{"formula": "the reaction Rh(EtCp)(chd)* + O* → Rh(chd)* + cyclo[C(CH2CH3)(O)CHCHCHCH]* on Rh(111) precovered with 7.6 O per nm²", "case": "1.57 nm² cell, chd: 1,3-cyclohexadiene", "xc": "optB88-vdW//rev-vdW-DF2", "remark": "the same calculation in rev-vdW-DF2 missed its lab check on clean surfaces' barriers; the layer rearranges into a lower form than its reference; includes a transfer of charge that depends on the cell, and is probably overstated; the layer has a lower arrangement that the search missed; the layer rearranges into a higher form than its reference, and a lower one may exist; the search may have missed a lower arrangement of the layer; the path may rise further; only an estimate, as no saddle converged", "activation energy Ea (reference: reactants adsorbed separately) [eV]": 1.72}
{"formula": "anatase titanium dioxide", "sg": "No. 141", "case": "manganese on the titanium site, charge -2, spin 5/2, about D2d symmetry, nucleus: O with 2 Ti at 1.83 to 1.91 Å and 1 Mn at 2.05 Å, 2.05 Å from the atom with the most spin, mean of 4 alike", "xc": "r²SCAN on HSE06 geometries", "¹⁷O CQ [MHz]": -0.75, "local spin population from Voronoi analysis [electrons]": 0.037}
{"formula": "an extra Ni atom in amorphous ZrSiO4", "case": "mean over cells' lowest sites", "xc": "r²SCAN+rVV10 on r²SCAN geometries", "remark": "not checked against measurements; a learned potential made the glass", "double donor level (2+/+) above Ev [eV]": 2.54, "donor level (+/0) above Ev [eV]": 3.13}
{"formula": "reaction HCl* → Cl* + H* on Si-terminated IrSi(011) (axes b < a < c) precovered with 5.1 OH per nm²", "case": "1.57 nm² of surface per periodic cell", "xc": "rev-vdW-DF2", "remark": "not checked against measurements", "reaction energy relative to isolated adsorbed species, without coadsorbate interactions [eV]": -0.69}